First-principles data

| formula | case | method | remark | slab excess energy over the bulk crystal and isolated HF and H$_2$O at 0 K, divided by the combined area of both faces [J/m2] | excess energy over the bulk monoclinic (P21/c) polymorph and free HF and H$_2$O molecules at 0 K [meV per cation] | substitution energy per O replaced with 2 F, relative to the clean slab, with HF as reactant and H$_2$O as by-product (negative if exothermic) [eV] |
|---|---|---|---|---|---|---|
| a free-standing (111) film of 3 cation layers cut from polar orthorhombic (Pca21) HfO2 | polar axis c, with 4 × (O replaced by 2 F) on each face per 45 Å² cell | r2SCAN on r2SCAN+rVV10 geometries | not checked against measurements; includes the effect of the field from its faces' net charge; it may have no barrier to the lower form; only metastable | -0.986 | -399.1 | -1.692 |